Computed values

| Crystal | System | Method | Remark | Mean Ga–X distance (X = bonded atom) [Å] | Smallest nearest-neighbor distance around Ga [Å] | Effective co-ordination number of gallium | Largest deviation of Ga from its ideal lattice site [Å] | Largest deviation of O from its ideal lattice site [Å] |
|---|---|---|---|---|---|---|---|---|
| perovskite-type BaTiO3 in which lanthanum replaces 4 of the barium atoms and gallium replaces 4 of the titanium atoms in 8 formula units | single SQS, unstressed, space group Cc (No. 9) | r2SCAN+rVV10 | not checked against measurements | 1.990 | 1.958 | 6 | 0.02 | 0.25 |